Calculated properties

Ge-substituted InSb (F-43m, 1.56% Ge occupancy on the Sb site, 2.3×10²⁰ cm⁻³), periodically arranged neutral impurities, cell dimensions from r2SCAN+rVV10 for the undoped crystal, no spin-orbit interaction by TASK on r²SCAN geometries (remark: not checked against measurements) → Fermi energy below the valence band edge for jellium doping of the pure host to the same hole density 0.134 eV
P-substituted CdTe (F-43m, 1.56% P occupancy on the Te site, 2.3×10²⁰ cm⁻³), periodically arranged neutral impurities, cell dimensions from r2SCAN+rVV10 for the undoped crystal, no spin-orbit interaction by LAK on r²SCAN geometries (remark: not checked against measurements) → VBM position above E_F 0.077 eV, E_C − E_F 1.465 eV